DFT results

Formula  Space group  System  Method  Remark  Result
anatase TiO2  I41/amd  B on Ti's site  r2SCAN meta-GGA  this charge state isn't settled  Q$_{Bader}$(B), q = +3 2.44 e; Q$_{Bader}$(B), q = +2 2.43 e; Q$_{Bader}$(B), q = -1 2.43 e
indium arsenide (InAs)  -  B substituting for As  r2SCAN+rVV10  -  Q$_{Bader}$(B), q = 0 -0.74 e; Q$_{Bader}$(B), q = -1 -0.76 e; Q$_{Bader}$(B), q = -2 -0.78 e
β-gallium(III) oxide  -  B interstitial defect  r2SCAN meta-GGA  this charge state isn't settled  Q$_{Bader}$(B), q = +3 2.40 e; Q$_{Bader}$(B), q = +1 1.38 e
rhombohedral yttrium oxyfluoride  -  B substituting for F  r2SCAN meta-GGA  -  Q$_{Bader}$(B), q = +4 2.38 e; Q$_{Bader}$(B), q = +2 0.98 e; Q$_{Bader}$(B), q = +1 0.27 e; Q$_{Bader}$(B), q = 0 -0.28 e; Q$_{Bader}$(B), q = -2 -1.50 e; Q$_{Bader}$(B), q = -3 -1.83 e